{"formula": "yttrium bismuth oxide YBiO4", "sg": "No. 15", "xc": "DFT (r2SCAN)", "E_f [eV atom⁻¹]": -2.21}
{"formula": "thallium bismuth selenide Tl5BiSe4", "sg": "No. 12", "xc": "DFT (r2SCAN)", "E_f [eV atom⁻¹]": -0.45}
{"formula": "rubidium nickel bromide RbNiBr3", "sg": "No. 194", "xc": "DFT (r2SCAN)", "remark": "not the ground state", "E_f [eV atom⁻¹]": -1.35}
{"formula": "WMoVSe6", "sg": "Cm", "case": "sheet, 1 layer", "xc": "r2SCAN+D3(BJ)", "E_f [eV atom⁻¹]": -0.63}
{"formula": "magnesium cadmium zinc telluride Mg3CdZn2Te6", "sg": "No. 8", "xc": "DFT (r2SCAN)", "E_f [eV atom⁻¹]": -0.80}
{"formula": "cobalt rhodium arsenide CoRhAs2", "sg": "No. 11", "xc": "DFT-PBEsol", "E_f [eV atom⁻¹]": -0.43}
{"formula": "ytterbium zinc arsenide YbZn2As2", "sg": "No. 164", "xc": "r2SCAN+SOC", "remark": "doubtful: it includes the strain energy of another functional's geometry", "E_f [eV atom⁻¹]": -0.79}
{"formula": "V2W2S5Te3", "sg": "No. 6", "xc": "DFT (r2SCAN)", "remark": "doubtful: it includes the strain energy of another functional's geometry", "E_f [eV atom⁻¹]": -0.67}